First-principles data

Cl adsorbed on clean In0.5Ga0.5As(110), coverage 5.5 nm⁻² (1.46 nm² cell) was studied in r²SCAN+rVV10 (remark: a rebuilt layer, which a real surface needn't reach; the alloy is an ordered stand-in; this method missed its lab check on level shifts), where its E_vac(modified) − E_vac(unmodified), each relative to the potential deep in the slab equals 1.62 eV.
Within RPBE//r²SCAN+rVV10, a rearranged form of fluorinated α-Al2O3(1-102), with terminal F and bridging F, after replacing 4.9 O per nm² by 2 F each (1.22 nm² cell) (remark: a rebuilt layer, which a real surface needn't reach) is found to have an E_vac(modified) − E_vac(unmodified), each relative to the potential deep in the slab of 0.93 eV.
Within r²SCAN+rVV10, the reconstructed fluorinated wurtzite ZnO(10-10) surface bearing F, after replacement of 4.5 O atoms per nm² with 2 F each (1.34 nm² cell) (remark: a rebuilt layer, which a real surface needn't reach) is found to have an E_vac(modified) − E_vac(unmodified), each relative to the potential deep in the slab of -0.06 eV.
Si0.5Ge0.5(100)-(2×1) precovered with 1 ML Cl (one per dimer atom), after adsorptive uptake of 13.1 O/nm² (1.23 nm² cell) was studied in HSE06//r²SCAN+rVV10 (remark: a rebuilt layer, which a real surface needn't reach; one random arrangement of the alloy; r2SCAN+rVV10 missed its lab check on level shifts), where its E_vac(modified) − E_vac(unmodified), each relative to the potential deep in the slab equals -0.18 eV.